non-crystalline Ga-Zn oxide of metal composition Ga:Zn = 1:5, O atom (bonded to 1 Ga and 3 Zn; 2.82 Å from the defect) at an O vacancy (charge +2; the missing O was bonded to 1 Ga and 2 Zn; nearest metals Zn at 2.0 Å, Zn at 2.7 Å, Ga at 2.7 Å, Zn at 2.8 Å and Zn at 3.0 Å)
functional: r²SCAN
remark: such values missed their lab check; a learned potential made the glass; includes a lasting rearrangement of the glass
quadrupole coupling C_Q of ¹⁷O: -3.40 MHz
field-gradient asymmetry η: 0.39

Ge(100)-(2×1), with one SH and one H on each dimer, and every SH on the same side of the row, band of the Ge-S stretch of SH bonded to Ge (2 modes per cell) at the reacting site before the step S-H* + HfCl4 → S-HfCl3* + HCl, 1.3 nm² cell
functional: GGA-PBEsol
remark: not checked against measurements; rough, from few k-points
infrared intensity (per cell, summed over both in-plane directions): 35 km/mol

corundum (aluminum oxide), Zr–Zn defect pair (Zr_Al–Zn_Al), spin-1/2 center with charge -1 and roughly C1 symmetry
functional: PBEsol on HSE06 geometries
net spin on all the Al atoms: 0.04 electrons
net spin on all the O atoms: 0.29 electrons
net spin on all the Zn atoms: 0.01 electrons
net spin on all the Zr atoms: 0.66 electrons

orthorhombic Hf0.5Zr0.5O2 capacitor with W(001) electrodes, W atom (bonded to 1 H at 1.85 Å and 10 W at 2.70 to 3.24 Å; bonded to the added H; 3.1 Å into the electrode from the electrode's outer plane that the polarization points towards) at interstitial H (3.0 Å into the electrode from the electrode's outer plane that the polarization points towards) in a stack
functional: r²SCAN
remark: one small model of the interface
Bader charge of W (ground state): 0.12 e

O interstitial near the o-Hf0.5Zr0.5O2(100)/a-SiO2 interface, d = 1.3 Å into a-SiO2 (interface 1), coordination 1 O + 1 Si for charge 0 and 1 Hf + 1 Si for charge -2
functional: HISS
remark: one site in one model; the same calculation in HSE06 missed its lab check
effective correlation energy U (charge -1): -1.29 eV

C-type yttria, Ni hopping between interstitial positions, path: the lowest for long-range travel, charge +2
functional: HSE
remark: the supercell may bias an open shell's anisotropy; not checked against measurements
slope of the migration barrier with tensile biaxial strain in the (001) plane (minimum over orientations): -56 meV/%
slope of the migration barrier with tensile biaxial strain in the (001) plane (maximum over orientations): -11 meV/%
slope of the migration barrier with tensile strain under uniaxial stress along [110] (minimum over orientations): -64 meV/%
slope of the migration barrier with tensile strain under uniaxial stress along [110] (maximum over orientations): 51 meV/%

B substituting for Ta in amorphous Cu50Ta50, averaged over sites
functional: r²SCAN
remark: a learned potential made the glass
Bader charge of B: -1.26 e
Bader volume of B: 11.9 Å³
magnetic moment of B: 0 μB
distance from B to its nearest atom: 2.22 Å

non-crystalline Ga-Zn oxide of metal composition Ga:Zn = 1:2, Zn atom (bonded to 4 O; 2.47 Å from the defect) at interstitial H (charge -1; as H on metal; nearest metals Zn at 1.6 Å, Zn at 1.7 Å, Zn at 2.3 Å, Zn at 2.5 Å and Ga at 2.9 Å)
functional: r²SCAN
remark: not checked against measurements; a learned potential made the glass; usually not the lowest form at this charge; without the cell's charged background, about 0.2 eV higher per unit of positive charge; with the core hole its sign may differ
initial-state Zn 1s binding-energy shift (relative to its element's mean in the defect-free film): -0.37 eV
initial-state Zn 1s binding-energy shift (relative to the same atom without the defect): -0.28 eV

non-crystalline Ga-Zn oxide of metal composition Ga:Zn = 2:1, Zn atom (bonded to 4 O at 1.83 to 2.49 Å), melt-quench model no. 7, without defects
functional: LAK on r²SCAN geometries
remark: such values missed their lab check; a learned potential made the glass
quadrupole coupling C_Q of ⁶⁷Zn: 49.1 MHz

pristine W(110), F atom (bonded to 2 W of the surface; one of 2 alike) of reacted CF3 (split into CF (on W) and 2 × F (on W)), surface coverage 0.88 nm⁻²
functional: RPBE ΔSCF on r²SCAN+rVV10 geometries
remark: not checked against measurements; other products may be lower
core-level F 1s binding-energy shift (relative to F bonded to H in gaseous HF, after adding the adsorbate-free surface's work function): -5.18 eV

HCHO* → HCO* + H* on Ir(111) precovered with 1.9 hfac nm⁻², 1.61 nm² cell, hfac: hexafluoroacetylacetonate
functional: rev-vdW-DF2
remark: this method missed its lab check on clean surfaces' barriers; the saddle is mainly another motion than the bond's breaking
activation barrier from the adsorbed reactant: 0.27 eV
reverse activation barrier from the separately adsorbed products: 0.82 eV

aminated monoclinic HfO2(001), with 3.8 bridging NH2 and 3.8 bridging OH per nm², F atom (in F5Mo; bonded to Mo; F-Mo 1.88 Å; one of 4 alike) of reacted MoF6 (split into F5Mo (on O) and F (on Hf)), coverage 0.95 per nm²
functional: HSE06 ΔSCF on r²SCAN+rVV10 geometries
remark: its lab check passed, but had no case like this; the surface is metastable, as it has a lower form; other products may be lower
core-level F 1s binding energy (from the vacuum level of the adsorbate-free surface, calibrated to one measured line): 689.45 eV